Simulation summary

When CuNi (P-6m2, hexagonal) is calculated with rSCAN, the calculated energy gap is 0.00 eV.
When ordered Hf0.5Zr0.5TaO4 (Pm, monoclinic) is calculated with MACE-MPA-0 (machine-learned potential), the G_VRH is 71.17 GPa and the VRH Young's modulus is 189.2 GPa.